Formula & Space group & System & Method & Closest palladium–nitrogen distance, charge state +2 [Å] & Magnitude of the Pd displacement from its lattice site for defect charge +2 [Å] & Closest palladium–nitrogen distance, charge state +1 [Å] & Magnitude of the Pd displacement from its lattice site for defect charge +1 [Å] & Closest palladium–nitrogen distance, charge state 0 [Å] & Magnitude of the Pd displacement from its lattice site for defect charge 0 [Å] \\
\hline
Al$_7$GaN$_8$ & Cm & palladium-on-gallium substitution, an ordered alloy & DD-RSH-CAM & 1.94 & 0.09 & 1.97 & 0.06 & 2.07 & 0.01 \\